Compound & Symmetry & Case & experiment & Theory & Result \\
\hline
L12 HfPt3 & - & - & - & GGA-PBEsol & density 20.12 g/cm³; mean distance to the nearest neighbour 2.814 Å; lattice constant a 3.980 Å; mean distance from the Hf site to its 12 nearest neighbours 2.814 Å \\
In2Cu3 intermetallic & R-3m & - & - & r²SCAN & density 8.217 g/cm³; mean distance to the nearest neighbour 2.592 Å; lattice constant a 3.002 Å; lattice constant c 32.66 Å; mean distance from the In site to its 12 nearest neighbours 3.068 Å \\
LaZnGa intermetallic & C2/m & - & - & r²SCAN & density 6.734 g/cm³; mean distance to the nearest neighbour 2.780 Å; lattice constant a 10.72 Å; lattice constant b 4.630 Å; lattice constant c 7.604 Å; β of the conventional cell 134.3 ° \\
PbBi2ZrO6 (lead bismuth zirconium oxide) & R3 & - & - & HSE & density 8.400 g/cm³; mean distance to the nearest neighbour 2.170 Å; lattice constant a 6.050 Å; lattice constant c 15.20 Å; mean distance from the Pb site to its 6 nearest neighbours 2.545 Å \\
AgLiIn2Te4 (silver lithium indium telluride) & P1 & - & - & GGA-PBEsol & density 5.447 g/cm³; mean distance to the nearest neighbour 2.716 Å; lattice constant a 7.802 Å; lattice constant b 7.829 Å; lattice constant c 9.053 Å \\
CoCrCl6 (cobalt chromium chloride) & R-3 & - & - & r²SCAN & density 3.321 g/cm³; mean distance to the nearest neighbour 2.339 Å; lattice constant a 5.927 Å; lattice constant c 15.96 Å; mean distance from the Cl site to its 2 nearest neighbours 2.359 Å \\
ScPbIO6 & P312 & - & - & r²SCAN & density 5.978 g/cm³; mean distance to the nearest neighbour 1.986 Å; lattice constant a 5.379 Å; lattice constant c 5.266 Å; mean distance from the Sc site to its 6 nearest neighbours 2.115 Å \\
Be2Pb2SSe3 & P3m1 & - & - & HSE & density 5.828 g/cm³; mean distance to the nearest neighbour 2.442 Å; lattice constant a 3.815 Å; lattice constant c 15.85 Å; mean distance from the Be site to its 4 nearest neighbours 2.284 Å \\
Hf2Se5S & Pm & - & - & r2SCAN+D3(BJ) & density 7.099 g/cm³; mean distance to the nearest neighbour 2.482 Å; lattice constant a 5.350 Å; lattice constant b 3.698 Å; lattice constant c 9.343 Å; β of the conventional cell 97.32 ° \\
ErCr2Ga2 intermetallic & I4/mmm & - & - & GGA-PBEsol & density 8.227 g/cm³; mean distance to the nearest neighbour 2.608 Å; lattice constant a 3.737 Å; lattice constant c 11.87 Å; mean distance from the Er site to its 8 nearest neighbours 2.929 Å \\
CuAl3In2Se8 & P-4 & - & - & HSE & density 4.645 g/cm³; mean distance to the nearest neighbour 2.412 Å; lattice constant a 5.644 Å; lattice constant c 11.29 Å; mean distance from the Cu site to its 4 nearest neighbours 2.456 Å \\
NiCo2TiO6 (nickel cobalt titanium oxide) & R3 & - & - & GGA-PBEsol & density 5.914 g/cm³; mean distance to the nearest neighbour 1.896 Å; lattice constant a 4.841 Å; lattice constant c 13.30 Å; mean distance from the Co site to its 6 nearest neighbours 1.923 Å \\
iron monosulfide & P63/mmc & - & FeS (phase not stated): density = 4.82 g/cm³ & GGA-PBEsol & density 6.214 g/cm³; mean distance to the nearest neighbour 2.275 Å; lattice constant a 3.288 Å; lattice constant c 5.017 Å; mean distance from the Fe site to its 6 nearest neighbours 2.275 Å \\
CaMgAuSi2 (calcium magnesium gold silicide) & I-4m2 & - & - & r²SCAN & density 5.473 g/cm³; mean distance to the nearest neighbour 2.610 Å; lattice constant a 4.207 Å; lattice constant c 10.89 Å; mean distance from the Ca site to its 16 nearest neighbours 3.315 Å \\
cubic antiperovskite Ca3GeO & - & +1% isotropic strain within the (001) plane & - & r²SCAN & density 3.254 g/cm³; mean distance to the nearest neighbour 2.561 Å; shortest distance from O to its first shell of neighbours 2.349 Å; longest distance from O to its first shell of neighbours 2.381 Å; strain normal to the (001) plane -0.361 % \\
WMoRuCo5 intermetallic & P1 & - & - & r²SCAN & density 11.96 g/cm³; mean distance to the nearest neighbour 2.497 Å; lattice constant a 6.570 Å; lattice constant b 6.576 Å; lattice constant c 6.576 Å \\
BaGdO6I & P312 & - & - & GGA-PBEsol & density 5.667 g/cm³; mean distance to the nearest neighbour 2.031 Å; lattice constant a 5.676 Å; lattice constant c 5.435 Å; mean distance from the Gd site to its 6 nearest neighbours 2.288 Å \\
copper dibromide & Pa-3 & - & CuBr2 (monoclinic, C2/m): density = 4.77 g/cm³ (298 K) & GGA-PBEsol & density 5.958 g/cm³; mean distance to the nearest neighbour 2.572 Å; lattice constant a 6.291 Å; mean distance from the Cu site to its 6 nearest neighbours 2.572 Å \\
Co3Ga2Zn2 intermetallic & R-3m & - & - & r²SCAN & density 8.331 g/cm³; mean distance to the nearest neighbour 2.399 Å; lattice constant a 4.025 Å; lattice constant c 19.05 Å; mean distance from the Zn site to its 7 nearest neighbours 2.450 Å \\
tristrontium dibismuthide & P-3m1 & - & - & r²SCAN & density 5.533 g/cm³; mean distance to the nearest neighbour 3.402 Å; lattice constant a 5.636 Å; lattice constant c 7.428 Å; shortest distance from Bi to another atom 3.346 Å \\
CaAg2Se4 (calcium silver selenide) & I41/a & - & - & r²SCAN & density 5.499 g/cm³; mean distance to the nearest neighbour 2.580 Å; lattice constant a 7.485 Å; mean distance from the Se site to its 2 nearest neighbours 2.517 Å \\
MgZn2HgSe4 (magnesium zinc mercury selenide) & I-4 & - & - & HSE & density 5.498 g/cm³; mean distance to the nearest neighbour 2.509 Å; lattice constant a 5.898 Å; lattice constant c 11.66 Å; mean distance from the Se site to its 4 nearest neighbours 2.547 Å \\
Zr3Hf5Si8 & Pm & - & - & r²SCAN & density 8.407 g/cm³; mean distance to the nearest neighbour 2.584 Å; lattice constant a 6.915 Å; lattice constant b 3.780 Å; lattice constant c 10.51 Å; β of the conventional cell 90.05 ° \\
C12H12P2S2 & P-1 & pressurized to 3 GPa & - & HSE06+D3 & density 1.754 g/cm³; mean distance to the nearest neighbour 1.220 Å; mean distance from the P site to its 2 nearest neighbours 1.721 Å \\